Calculated properties

We ran transition-state theory on optB88-vdW//r2SCAN+rVV10 on the reaction HfCl4 → HfCl3* + Cl* at a full inhibitor layer of trimethoxy(propyl)silane (bound by Si(nPr)(OMe)3 + H* → SiC5H13O2* + CH4O; 2.5 per nm²) on amorphous HfO<sub>2</sub> with 6.7×10¹⁴ OH/cm² (10 Pa gas pressure, 1.19 nm² cell) (remark: not checked against measurements; from a constrained structure, not a true saddle; one patch of a glass that a learned potential made; the top may be a constrained point on the way into the layer; with estimated vibrations) and found that its Arrhenius activation energy of the reaction from the adsorbed state (250 °C) is 0.71 eV, its log10 of the rate constant of the reaction from the adsorbed state in s⁻¹ (250 °C) is 6.6 and its log10 of the forward rate per site in s⁻¹, ignoring the reverse reaction (250 °C) is 3.5. When the reaction [C4H9O]* + Ru(tmm)(CO)3 → [C4H9O]Ru(tmm)(CO)2* + CO (Ru(tmm)(CO)3 = tricarbonyl(trimethylenemethane)ruthenium) at a full inhibitor layer of butanal (bound by butanal + H* → C4H9O*; 3.0 per nm²) on hydroxylated ZrO<sub>2</sub>(-111) in the monoclinic phase, with 4.5 bridging OH/nm² (10 Pa gas pressure, 1.33 nm² cell) is calculated with transition-state theory on rev-vdW-DF2//r2SCAN+rVV10 (remark: not checked against measurements; an unconfirmed saddle; with estimated vibrations), the Arrhenius activation energy of the reaction from the adsorbed state (250 °C) is 2.16 eV, the log10 of the rate constant of the reaction from the adsorbed state in s⁻¹ (250 °C) is -7.6, the log10 of the reverse rate constant in s⁻¹ (250 °C) is 12.8 and the log10 of the reaction probability per collision (250 °C) is -21.7. We ran transition-state theory on optB88-vdW//r2SCAN+rVV10 on the reaction O-H* + MoCp2H2 → O-MoH(C5H5)2* + H2 (MoCp2H2 = bis(cyclopentadienyl)dihydridomolybdenum) at a full inhibitor layer of bis(dimethylamino)dimethylsilane (bound by SiMe2(NMe2)2 + H* → SiC4H12N* + C2H7N; 2.1 per nm²), less one molecule per cell, on amorphous SiO2 with 4.1 OH per nm² (1.45 nm² cell, gas at 10 Pa) (remark: not checked against measurements; a spectator ligand has slipped on or left its metal; includes a rearrangement of the surface; one patch of a glass that a learned potential made; the reference layer relaxed to a lower form; the slab has a lower form; with estimated vibrations) and found that its Arrhenius activation energy of the reaction from the adsorbed state (250 °C) is 2.52 eV, its log10 of the rate constant of the reaction from the adsorbed state in s⁻¹ (250 °C) is -11.6, its log10 of the reverse rate constant in s⁻¹ (250 °C) is -10.0 and its log10 of the reaction probability per collision (250 °C) is -19.8. When the reaction Hf(OiPr)4 → C12H27HfO4* + H* (by C-H scission; Hf(OiPr)4 = tetraisopropoxohafnium) at a full inhibitor layer of aniline (bound by aniline → C6H6N* + ½ H2; 1.9 per nm²) on bare Ru(0001) (1.57 nm² cell, gas at 10 Pa) is calculated with transition-state theory on r2SCAN+rVV10 (remark: not checked against measurements; an unconfirmed saddle; with estimated vibrations), the Arrhenius activation energy of the reaction from the adsorbed state (250 °C) is 0.95 eV, the log10 of the prefactor of the reaction from the adsorbed state in s⁻¹ (250 °C) is 13.1, the log10 of the rate constant of the reaction from the adsorbed state in s⁻¹ (250 °C) is 3.9, the log10 of the reverse rate constant in s⁻¹ (250 °C) is 8.2 and the log10 of the reaction probability per collision (250 °C) is 0.0. When the reaction Mo(cht)(CO)3 → Mo(cht)(CO)3* (between the inhibitors; Mo(cht)(CO)3 = tricarbonyl(cycloheptatriene)molybdenum) at a full inhibitor layer of trimethoxy(propyl)silane (bound by Si(nPr)(OMe)3 → SiC5H13O2* + CH2O* + ½ H2; 2.0 per nm²) on clean (110) surface of molybdenum (10 Pa gas pressure, 1.54 nm² cell) is calculated with transition-state theory on optB88-vdW//r2SCAN+rVV10 (remark: not checked against measurements; from a constrained structure, not a true saddle; the inhibitors move aside, over an unknown barrier; the top may be a constrained point on the way into the layer; with estimated vibrations), the Arrhenius activation energy of the reaction from the adsorbed state (250 °C) is 1.10 eV, the log10 of the rate constant of the reaction from the adsorbed state in s⁻¹ (250 °C) is -0.9, the log10 of the reverse rate constant in s⁻¹ (250 °C) is -9.7 and the log10 of the reaction probability per collision (250 °C) is -10.9. We ran transition-state theory on optB88-vdW//r2SCAN+rVV10 on the reaction [C5H7O2]* + Ru(dmpd)2 → dmpd* + [C5H7O2]Ru(dmpd) (Ru(dmpd)2 = bis(2,4-dimethylpentadienyl)ruthenium) at a full inhibitor layer of acetylacetone (enol) (bound by Hacac + NH2* → C5H7O2* + NH3; 3.4 per nm²) on amorphous Si<sub>3</sub>N<sub>4</sub> with surface densities of 4.3 NH<sub>2</sub> and 4.3 NH per nm² (10 Pa gas pressure, 1.16 nm² cell) (remark: not checked against measurements; from a constrained structure, not a true saddle; its edge-sharing tetrahedra may be unusually reactive; one patch of a glass that a learned potential made; the slab has a lower form; with estimated vibrations) and found that its Arrhenius activation energy of the reaction from the adsorbed state (250 °C) is 7.75 eV, its log10 of the rate constant of the reaction from the adsorbed state in s⁻¹ (250 °C) is -61.7 and its log10 of the reaction probability per collision (250 °C) is -73.0. We ran transition-state theory on rev-vdW-DF2//r2SCAN+rVV10 on the reaction HfCp2Cl2 → Hf(C5H5)2Cl* + Cl* (HfCp2Cl2 = dichlorobis(cyclopentadienyl)hafnium) at a full inhibitor layer of butanethiol (bound by BuSH → C4H9S* + ½ H2; 6.1 per nm²), less one molecule per cell, on clean (111) surface of copper (10 Pa gas pressure, 1.48 nm² cell) (remark: not checked against measurements; a surface atom is drawn up, over an unknown barrier; an unconfirmed saddle; its electronic state is in doubt; the inhibitors move aside, over an unknown barrier; with estimated vibrations) and found that its Arrhenius activation energy of the reaction from the adsorbed state (250 °C) is 2.42 eV, its log10 of the rate constant of the reaction from the adsorbed state in s⁻¹ (250 °C) is -10.7 and its log10 of the forward rate per site in s⁻¹, ignoring the reverse reaction (250 °C) is -20.2. When the reaction Mo(CO)6 → Mo(CO)5* + CO at a full inhibitor layer of bis(dimethylamino)dimethylsilane (bound by SiMe2(NMe2)2 + H* → SiC4H12N* + C2H7N; 1.8 per nm²), less one molecule per cell, on amorphous Al<sub>2</sub>O<sub>3</sub> with 7.2×10¹⁴ OH/cm² (10 Pa gas pressure, 1.11 nm² cell) is calculated with transition-state theory on r2SCAN+rVV10 (remark: not checked against measurements; an unconfirmed saddle; one patch of a glass that a learned potential made; the slab has a lower form; with estimated vibrations), the Arrhenius activation energy of the reaction from the adsorbed state (250 °C) is 1.06 eV, the log10 of the prefactor of the reaction from the adsorbed state in s⁻¹ (250 °C) is 12.1, the log10 of the rate constant of the reaction from the adsorbed state in s⁻¹ (250 °C) is 1.8, the log10 of the reverse rate constant in s⁻¹ (250 °C) is 6.0 and the log10 of the reaction probability per collision (250 °C) is -8.1. When the reaction RuO4 → RuO4 (which only trades O with the surface, and is left with no bond to it) on amorphous WO<sub>3</sub> with an OH density of 4.1 nm⁻², as a model of native W oxide (10 Pa gas pressure, 1.46 nm² cell) is calculated with transition-state theory on ωB97M-V//r2SCAN+rVV10 (remark: r2SCAN+rVV10 missed its lab check on sticking probabilities; its electronic state is in doubt; one patch of a glass that a learned potential made; the saddle covers only part of the step; the saddle may be that of another motion), the Arrhenius activation energy of the reaction from the adsorbed state (250 °C) is 1.44 eV, the log10 of the rate constant of the reaction from the adsorbed state in s⁻¹ (250 °C) is -2.3 and the log10 of the forward rate per site in s⁻¹, ignoring the reverse reaction (250 °C) is -8.6. When the reaction O-H* + Ru(acac)2(CO)2 → O-Ru(acac)(CO)2* + Hacac (Ru(acac)2(CO)2 = bis(acetylacetonato)dicarbonylruthenium) on Cu2O(100) with 5.6 bridging OH per nm² (a model of copper's native oxide) (1.43 nm² cell, gas at 10 Pa) is calculated with transition-state theory on rev-vdW-DF2//r2SCAN+rVV10 (remark: this method missed its lab check on sticking probabilities; a higher saddle may lie on the way; an unconfirmed saddle; from a constrained structure, not a true saddle), the Arrhenius activation energy of the reaction from the adsorbed state (250 °C) is 1.21 eV, the log10 of the rate constant of the reaction from the adsorbed state in s⁻¹ (250 °C) is -0.1, the log10 of the reverse rate constant in s⁻¹ (250 °C) is 4.0 and the log10 of the reaction probability per collision (250 °C) is -12.1. When the reaction RuO4 → RuO3* + O* at a full inhibitor layer of butanal (bound by butanal → C4H7O* + ½ H2; 5.6 per nm²) on bare TiN(100) (1.78 nm² cell, gas at 10 Pa) is calculated with transition-state theory on optB88-vdW//r2SCAN+rVV10 (remark: not checked against measurements; a higher saddle may lie on the way; each molecule is taken to wait as the bound ion; from a constrained structure, not a true saddle; its electronic state is in doubt; the adsorbed precursor is ionized, so this holds only at about one per cell; the inhibitors move aside, over an unknown barrier; the top may be a constrained point on the way into the layer; with estimated vibrations), the Arrhenius activation energy of the reaction from the adsorbed state (250 °C) is 0.92 eV and the log10 of the rate constant of the reaction from the adsorbed state in s⁻¹ (250 °C) is 3.2. When the reaction [C4H10O3P]H* + HfI4 → [C4H10O3P]HfI3* + HI at a full inhibitor layer of butylphosphonic acid (bound by BuPO3H2 → PC4H10O3* + ½ H2; 5.4 per nm²) on clean (110) surface of tungsten (10 Pa gas pressure, 1.48 nm² cell) is calculated with transition-state theory on r2SCAN+rVV10 (remark: not checked against measurements; from a constrained structure, not a true saddle; with estimated vibrations), the Arrhenius activation energy of the reaction from the adsorbed state (250 °C) is 4.33 eV, the log10 of the prefactor of the reaction from the adsorbed state in s⁻¹ (250 °C) is 12.1, the log10 of the rate constant of the reaction from the adsorbed state in s⁻¹ (250 °C) is -29.6 and the log10 of the reaction probability per collision (250 °C) is -42.5.